DFT results

Task: estimate the DFT (LDA) result for Sn4Se5S3 (Cm) (remark: doubtful: it includes the strain energy of another functional's geometry).
Answer: energy of mixing from SnS2 and SnSe2 in the Fd-3m structure 3.015 meV/atom

Task: estimate the PET-OMAD-S (machine-learned potential) result for SnSeS (Imma).
Answer: energy of mixing from SnS2 and SnSe2 in the Fd-3m structure 4.909 meV/atom